When a rhodium-for-lanthanum substitution (Rh(La)) in rhombohedral AlLaO3 is calculated with DFT-r2SCAN (remark: this charge state isn't settled), the d_min(Rh–O), q = +3 is 1.77 Å and the Rh displacement from the ideal lattice site, charge state +3 is 0.84 Å.